DFT results

At the r²SCAN level, orthorhombic CrFeP2 in Pmn21, #31 shows a formation energy of -0.5 eV/atom.
According to r2SCAN+U+rVV10, CrO(OH) in Cmc21 has a formation energy of -1.9 eV/atom. Experimentally, Cr2O3(H2O) (phase not stated) has a formation enthalpy of -358 kcal/mol (298 K).
According to r2SCAN+rVV10, trigonal RbKLiP in P-3m1, #164 has a formation energy of -0.4 eV/atom.
According to GGA-PBE, tetragonal ThGeS in I4/mmm, #139 has a formation energy of -1.4 eV/atom.
At the GGA-PBEsol level, cubic Lu2PdAg in Fm-3m, #225 shows a formation energy of -0.6 eV/atom.
According to r²SCAN, RaPtP in P213 has a formation energy of -1.1 eV/atom.
According to r²SCAN, rhombohedral Sr2Be2TiO6 in R-3m, #166 has a formation energy of -3.1 eV/atom.
At the r²SCAN level, orthorhombic YCoSn in Pnma, #62 (treated as non-magnetic) shows a formation energy of -0.4 eV/atom.
At the r2SCAN+rVV10 level, tetragonal InSbO4 in I41md, #109 shows a formation energy of -1.8 eV/atom.
According to r2SCAN+rVV10, monoclinic YCuSe2 in P2/m, #10 has a formation energy of -1.4 eV/atom.
At the r2SCAN+rVV10 level, orthorhombic Pb2LaO3I in Pmma, #51 shows a formation energy of -2.1 eV/atom.
According to GGA-PBEsol, orthorhombic LaNiGa2 in Cmmm, #65 has a formation energy of -0.6 eV/atom.
According to r2SCAN+D4, rhombohedral BSe in R3m, #160 has a formation energy of -0.2 eV/atom.
At the r²SCAN level, Mg3Ir in P63cm shows a formation energy of -0.4 eV/atom.
At the r²SCAN level, Cs3MgH5 in P4/mmm shows a formation energy of -0.3 eV/atom.
According to HSE06+D3, PCl5 in P4/n has a formation energy of -0.8 eV/atom. In the lab, PCl5 (P4/n) shows a formation enthalpy of -443.5 kJ/mol (298 K).